compound	symmetry	method	result
As1 K2 Sb1 Zn2	P6̄m2	r²SCAN+rVV10	states at Fermi level with spin-orbit coupling 0.003 per eV per atom
Ag1 Co2 Sn4	R3̄m	r2SCAN meta-GGA	states at Fermi level with spin-orbit coupling 0.50 per eV per atom
Sc4 Se1 Te3	Cmmm	r2SCAN meta-GGA	states at Fermi level with spin-orbit coupling 0.62 per eV per atom
Al16 Ca6 Ir7	Fm3̄m	r2SCAN meta-GGA	states at Fermi level with spin-orbit coupling 0.36 per eV per atom; cohesive energy with spin-orbit coupling 4.77 eV/atom